Simulation summary

Compound  Symmetry  Case  Method  Remark  Result
CaYIr2Ga  Imm2  (100) surface, 10.1 Å film  HSE  doubtful: it includes the strain energy of another functional's geometry  surface energy γ 1.33 J m-2
Cu2In2Sb  C2/m  point defect Ni_{Cu}, 1 in 12  GGA-PBEsol  -  density of electronic states g(E) within roughly 0.4 eV on either side of the Fermi level 0.388 states/eV per atom
Ba2Bi  I4/mmm  -  LDA  -  density of electronic states g(E) within roughly 0.2 eV on either side of the Fermi level 0.544 states/eV per atom
RhPtNi2Ge2  P4mm  -  HSE  doubtful: it includes the strain energy of another functional's geometry  enthalpy of formation -0.54 eV/atom
MgSiPAs  -  (010)-oriented slab, about 8 Å thick ({110} on the underlying tetragonal axes), with Bi for the outermost As  HSE  -  theoretical electronic band gap 1.36 eV
HfWSi  Pnma  point defect Ge_{Si}, 1 in 8  LDA  doubtful: it includes the strain energy of another functional's geometry  ΔE_sub 0.61 eV
NbRh3  Pm-3m  (111) surface, 6.7 Å film  r²SCAN  -  density of electronic states g(E) within roughly 0.2 eV on either side of the Fermi level 0.986 states/eV per atom
geikielite (MgTiO3)  -  point defect Lu_{Mg}, 1 in 8  HSE  -  ΔE_sub -0.83 eV